DFT results

* alpha-quartz silica, Re_Si defect, charge -1, spin 2, about C2 symmetry, nucleus: O with 2 Si at 1.59 to 1.62 Å, 3.55 Å from the atom with the most spin, mean of 2 alike: r²SCAN on HSE06 geometries (remark: the ground state is unsure) ¹⁷O NQCC -5.52 MHz, spin density integrated over the atom's Voronoi cell 0.006 electrons